{"compound": "nitrogen dangling bond with three Ga neighbours plus an added F atom, near the interface of SiO2 grown on the polar faces of Al0.25Ga0.75N", "system": "d = 1.1 Å into Al0.25Ga0.75N, interface 2: N-polar Al0.25Ga0.75N(000-1)/SiO2", "method": "r2SCAN meta-GGA", "remark": "one site in one model; the site was built around H, so may be tight; a lower structure may be missing; the passivant doesn't stay bonded at the defect; the defect moves or rebonds away from this site; not checked against measurements", "binding energy (positive if bound) relative to interstitial F 4.8 Å into the Al0.25Ga0.75N (Fermi level at the CBM of Al0.25Ga0.75N) [eV]": -0.13}